Computed values

* MgCoO3 (P-1, no. 2): r2SCAN+U bulk modulus 184 GPa
* LT-LiCoO2: r2SCAN+U bulk modulus 176 GPa; vs experiment: LiCoO2 (R-3m): bulk modulus = 149.2 GPa
* ZrMnFe (P-4m2, no. 115): DFT-r2SCAN bulk modulus 102 GPa
* K3CrH7 (Fmm2): DFT-r2SCAN bulk modulus 26 GPa